Simulation summary

Q: What does HSE06 on r²SCAN+rVV10 geometries give for a monolayer of NbOCl2 isostructural with NbOI2 (ε_xx = ε_yy = +2%, non-polar configuration with a and b of the polar phase) (remark: not checked against measurements)?
A: The energy relative to the polar form is 239.40 meV per 8-atom cell.

Q: What does r²SCAN give for a Zn atom (bonded to 4 O at 1.87 to 2.10 Å) in amorphous oxide with a metal composition of In:Ga:Zn = 2:1:1 (no defects, quench #5) (remark: such values missed their lab check; a learned potential made the glass)?
A: The quadrupole coupling C_Q of ⁶⁷Zn is -21.5 MHz and the field-gradient asymmetry η is 0.72.

Task: estimate the rev-vdW-DF2 result for the band of the antisymmetric N-H stretch of NH2 bonded to Hf and Si (mixed with the N-H stretch of weakly hydrogen-bonded NH bonded to two Si; one mode per cell) at the reacting site after the step N-H* + Hf(NMe2)4 → N-Hf(NMe2)3* + HNMe2 on β-Si3N4(0001) with NH2 and NH coverages of 6.0 and 6.0 nm⁻² (cell area 1.5 nm²) (remark: the product may have lower forms).
Answer: mean length of the stretching bonds 1.026 Å

Task: estimate the PBEsol ΔSCF on HSE06 geometries result for the mean line of the regular O atoms inside the amorphous SiO2 on the channel's lower face in a stack of HfO2/SiO2 bilayer on (110) silicon (remark: one small model of the interface; includes this model's interface dipole).
Answer: core-level O 1s binding-energy shift (relative to the mean line inside the amorphous SiO2 on the channel's upper face) -0.07 eV

Task: estimate the r²SCAN + transition-state theory with a kT/h prefactor result for normal O site near the interface of an amorphous Al2O3 film on amorphous InGaZnO4 (0.4 Å into the amorphous Al2O3 from interface 2, total charge +1, reaction: O-H → H on another O, sought towards the channel's middle) (remark: one path at one site in one model; not checked against measurements).
Answer: log10 of the zero-point-corrected reverse rate per second (at 125 °C) 3.1 and log10 of the zero-point-corrected reverse rate per second (at 400 °C) 7.3

Task: estimate the harmonic transition-state theory on rev-vdW-DF2 result for CH3CC* → CH3C* + C* on Ru/Si-terminated RuSi(110) (CsCl structure) (remark: this method missed its lab check on barriers; a much lower path may exist).
Answer: log10 of the forward rate constant in s⁻¹ (200 °C) -3.6, log10 of the forward rate constant in s⁻¹ (300 °C) -0.8, log10 of the forward rate constant in s⁻¹ (400 °C) 1.2 and log10 of the backward rate constant in s⁻¹ (300 °C, per site at unit coverages) 4.3

Task: estimate the DFT-LDA result for polar orthorhombic (Pca21) Hf0.5Zr0.5O2 with Er on 6.25% of the cation sites and compensating vacancies on 1.56% of the O sites (zero stress, single Hf15Zr15Er2O63 SQS, homogeneous polarization switching via the tetragonal phase) (remark: not checked against measurements).
Answer: switching barrier 39.3 meV per formula unit, energy of the reversed state relative to the start, with the dopants left in place 13.0 meV per formula unit and spontaneous polarization (half the charge switched along c) 51.6 μC/cm²

Q: What does RPBE on rescaled rev-vdW-DF2 geometries give for Ga in place of one Co atom 0.1 Å below the Co/Si-terminated CoSi(100) surface (remark: the same calculation in rev-vdW-DF2 missed its lab check on pure metals; the clean slab may be magnetic)?
A: The substitution energy (Ga taken from gaseous GaH3 minus 3/2 H2, Co returned to ferromagnetic solid Co) is -0.76 eV.